rev-vdW-DF2 predicts that BH2Br adsorbed on Mo(321) (remark: this method missed its lab check on binding energies; some starts fell apart, so it may be short-lived) has a harmonic ΔG_ads at 200 °C, 10 Pa of -1.69 eV, a harmonic ΔG_ads at 300 °C, 10 Pa of -1.43 eV and a harmonic ΔG_ads at 400 °C, 10 Pa of -1.17 eV.

optB88-vdW//r2SCAN+rVV10 predicts that the reaction O-H* + HfCl4 → O-HfCl3* + HCl at a full inhibitor layer of acetic acid (bound by AcOH + OH* → C2H3O2* + H2O; 5.7 per nm²), less one molecule per cell, on OH-covered wurtzite CoO(0001) (5.7 bridging OH/nm²) as a model for the native oxide on Co (surface cell area 1.40 nm²) (remark: not checked against measurements; this method nearly closes the oxide's gap) has a ΔE_r for non-interacting reactants going to non-interacting products of -0.53 eV.

r2SCAN-D4//ωB97X-D3(BJ) predicts that the dissociative (e,2e) reaction of gas-phase MnO₂Cl leading to atomic O and rearranged MnOCl⁺ (remark: not checked against measurements; a ground state's spin is unsure) has a thermochemical threshold at 0 K of 14.85 eV.

DD-RSH-CAM predicts that Ti at the Mo position in 2H-molybdenum disulfide (remark: this method missed its lab check on levels) has a no-phonon line energy for hole trapping by the defect in charge state -2 of 0.84 eV, a lattice relaxation energy for hole capture by the -2 charge state of 0.02 eV, a luminescence band maximum for radiative capture of a hole by the defect with charge -2 of 0.82 eV and a PL FWHM (300 K, hole capture, initial charge -2) of 0.07 eV.

rev-vdW-DF2 predicts that the reaction TiCl* → Ti* + Cl* on Al-terminated Al3Ti(110) (remark: this method missed its lab check) has an activation barrier relative to the adsorbed reactant of 0.99 eV.

ωB97M-V//r2SCAN+rVV10 gives the reaction [CHO2]* + Ru(tmm)(CO)3 → [CHO2]Ru(tmm)(CO)2* + CO (Ru(tmm)(CO)3 = tricarbonyl(trimethylenemethane)ruthenium) at a full inhibitor layer of HCOOH (bound by HCOOH + NH2* → CHO2* + NH3; 4.3 per nm²) on amorphous Si3N4 with 4.3 NH2 and 4.3 NH per nm² (1.16 nm² cell) (remark: not checked against measurements; its edge-sharing tetrahedra may be unusually reactive; one patch of a glass that a learned potential made; the slab has a lower form) a reaction energy to the adsorbed products, relative to the separated reactants of 0.40 eV and a ΔE_r for non-interacting reactants going to non-interacting products of 0.65 eV.

PBE0-D3(BJ) on r2SCAN+rVV10 geometries gives the reaction Si-O + HF → Si-F + H-O of one molecule with one Si-O bond in amorphous MgSiO₃ network (for a representative 1.62 Å bond between the Si under attack (bound to 4 O) and the leaving-group O (bound to 1 Si and 2 Mg, at 98° and 130° to the bond)) (remark: not checked against measurements; a learned potential made the glass; other bonds change too; the search is unsure in glasses with a metal) a reactant complex energy with respect to the isolated molecule and the empty glass of -1.07 eV.

LAK on r2SCAN geometries gives an O atom (bonded to 2 Ga and 2 Zn; 3.88 Å from the defect) at an O vacancy holding two H (charge 0; as two H on metals; the missing O was bonded to 3 In and 1 Ga; nearest metals Ga at 1.7 Å, In at 2.1 Å, In at 2.3 Å, In at 2.6 Å and Zn at 3.4 Å) in amorphous form of InGaZnO₄ (remark: such values missed their lab check; a learned potential made the glass; the sign means little, as η is near 1) an oxygen-17 quadrupolar coupling C_Q of 2.73 MHz.

PBE0-D3(BJ) on r2SCAN+rVV10 geometries gives one Kr atom in a-SiBCN (8 at.% H, Si₂₈B₂₄N₅₄C₈H₁₀ supercell) (remark: not checked against measurements; the glass is a bond-switching model; in some cells counted from a lower form of the glass) a median diffusion activation energy E_D (5 cells, maximum along the most favourable pathway through the glass, measured from the most stable site) of 2.32 eV.

harmonic transition-state theory on RPBE//rev-vdW-DF2 gives scission of surface-bound Si(CH₃)₃ into surface-bound Si(CH₃)₂ and CH₃ on Cu(111) (remark: only an estimate, as no saddle converged) a log10 of the forward rate constant in s⁻¹ at 200 °C of -0.1, a log10 of the forward rate constant in s⁻¹ at 300 °C of 2.1, a log10 of the forward rate constant in s⁻¹ at 400 °C of 3.7 and a log10 k_b (s⁻¹ per site, unit coverages) at 300 °C of 9.2.

rev-vdW-DF2//r2SCAN+rVV10 predicts that the etch step *AlF + *F → AlF2(g) (the Al is an adatom, and takes F from the terrace) on RuAl(110) with 1.0 F per nm² on its terrace (1.00 nm² cell) (remark: not checked against measurements; its electronic state is in doubt; r2SCAN+rVV10's magnetism here may be an artefact; the open-shell product is less sure) has an E_a,overall (largest rise from any state to a later one, incl. desorption) of 3.17 eV.

r2SCAN+rVV10 gives SiMe3(NHSiMe3) adsorbed on bare α-Al2O3(0001) (undissociated, 0.73 molecules/nm²) a length of the shortest adsorbate-to-surface N-Al bond of 2.04 Å, a largest change in silicon-nitrogen bond length on adsorption of 0.111 Å, a largest change in silicon-carbon bond length on adsorption of -0.023 Å and a largest change in nitrogen-hydrogen bond length on adsorption of 0.018 Å.

r2SCAN meta-GGA predicts that oxygen vacancy in amorphous In–Ga–Zn–O (In:Ga:Zn = 1:3:2) (E_F = E_CBM, μ = ½E(O₂)) (remark: a learned potential made the glass; not checked against measurements) has a standard deviation over samples of the minimum E_form plus long-range migration barrier, charge state +2 of 0.15 eV.

r2SCAN+rVV10 predicts that La on Cd's site in wurtzite CdSe (P63mc) has a net atomic charge of La from Bader analysis, defect charge state +1 of 1.86 e.

r2SCAN meta-GGA predicts that the hcp Ru(0001) / C40 VSi2(0001) junction (stack given from the bottom up, 3/1 in-plane cell matching, maximum strain 1.7%, parallel close-packed rows) (remark: an idealized interface) has a d_int between the lower Ru and the upper VSi₂ of 2.09 Å, a shortest interfacial Ru–Si bond length, lower Ru to upper VSi₂ of 2.35 Å and a shortest interfacial Ru–V bond length, lower Ru to upper VSi₂ of 2.59 Å.

rev-vdW-DF2 predicts that CH2 adsorbed on Rh(111) precovered with 6.0 CH3 per nm² (1.01 nm² cell) (remark: the search may have missed a lower arrangement of the layer) has a net Bader charge of the adsorbate of -0.29 e, a Δφ on adsorption of 0.06 eV and an upper end of the adsorbate's harmonic vibrational spectrum of 2923 cm⁻¹.

r2SCAN+rVV10 predicts that the added Co atom (originally bonded to 3 Co) carrying 3 PF3 on adatom-bearing Co(0001) (1.31 nm² supercell) (remark: a state may be metastable) has a Bader charge on Co of -0.10 e, a total ligand charge from Bader analysis of -0.33 e, a Δz(Co), outward positive of 0.34 Å, a shortest Co–surface bond length of 2.40 Å and a residual coordination number of the Co atom to the surface of 3.

transition-state theory on rev-vdW-DF2//r2SCAN+rVV10 gives the reaction SiMe2(tBu)(NMe2) → C8H20NSi* + H* (by C-H scission, on the surface's metal atoms; SiMe2(tBu)(NMe2) = (tert-butyl)(dimethylamino)dimethylsilane) on clean (100) surface of TiN (A = 1.16 nm², P = 10 Pa) (remark: this method missed its lab check on sticking probabilities; assumes that the H is carried off; with estimated vibrations) a log10 of the net turnover frequency in s⁻¹ at 150 °C, neglecting competing reactions of -13.2, a log10 of the net turnover frequency in s⁻¹ at 250 °C, neglecting competing reactions of -11.3, a log10 of the net turnover frequency in s⁻¹ at 350 °C, neglecting competing reactions of -9.9 and a log10 of the net turnover frequency in s⁻¹ at 450 °C, neglecting competing reactions of -8.9.

RPBE//r2SCAN+rVV10 gives the reaction Ti(CH3COO)2* + CH3COOH(g) → Ti(CH3COO)3* + H* (on O) at a top Ti atom (originally bonded to 5 O) on pristine rutile TiO₂(110) (1.15 nm² supercell) (remark: not checked against measurements; a state may be metastable; sensitive to the slab's thickness) a reaction energy of the ligand uptake step of 0.02 eV.

RPBE on r2SCAN+rVV10 geometries gives one molybdenum atom on an unsupported InSe monolayer with one selenium vacancy on the upper side (remark: the same calculation in r2SCAN+rVV10 missed its lab check) a binding energy at the most stable site, relative to the free atom (positive = bound) of 3.90 eV and a lowest-energy-site energy with respect to an adatom on the pristine monolayer of -3.27 eV.

B3LYP-D4/C-PCM gives the second intermediate in the aqueous oxidation of the Ge-Si bond of GeH2(SiH3)-SiH3 (a cluster model of SiGe) by H2O2 with F⁻ (3 further explicit waters, etchant at 1 mol/L, its parts already together, multistep oxidation; at this point: with the bond broken and nothing in its place) a Ge–Si(leaving group) distance of 4.263 Å.

B2GP-PLYP-D3(BJ)//ωB97X-D3(BJ) gives gas-phase negative ion formation via e⁻ + GaH₂Br → GaH₂ + Br⁻ (remark: not checked against measurements) a thermochemical threshold at 0 K of 0.74 eV.

optB88-vdW//rev-vdW-DF2 gives NCCN* → CCN* + N* on Ir(211) (remark: the same calculation in rev-vdW-DF2 missed its lab check) an activation barrier relative to the adsorbed reactant of 0.52 eV.

harmonic transition-state theory on rev-vdW-DF2 predicts that CHCNH₂* dissociation to CCNH₂* + H* on the NiSi(111) surface exposing both Ni and Si (remark: this method missed its lab check on barriers) has a log10 of the forward rate constant in s⁻¹ at 200 °C of -4.5, a log10 of the forward rate constant in s⁻¹ at 300 °C of -1.4, a log10 of the forward rate constant in s⁻¹ at 400 °C of 0.8, a log10 k_b (s⁻¹ per site, unit coverages) at 300 °C of 0.8 and a log₁₀ of the surface reaction probability per collision from the gas phase at 300 °C of 0.0.